Simulation summary

r²SCAN+rVV10 gives ScMnRh2 [Fm-3m] a highest magnetic moment on any atom of 3.93 μB, a magnetisation μ_0M of 0.86 T, a magnitude of the spin polarization at the Fermi level of 49 % and an energy of the lowest non-ferromagnetic order relative to the ferromagnetic state of 33.4 meV per magnetic atom.

r²SCAN predicts that ordered W₀.₂₅Mo₀.₇₅O₂ [P1] has a rigidity modulus of 114 GPa and a modulus of elasticity in tension of 296 GPa.

r²SCAN+rVV10 predicts that NbSe2Cl2 [C2/m] (gap: HSE06, wavelength: 589, thickness: 500) has a theoretical Kane energy parameter of the lowest vertical band-to-band transition of 0.05 eV.

r²SCAN gives Cs3LiPb4 [Cmcm] a volume of 43.1 Å³/atom.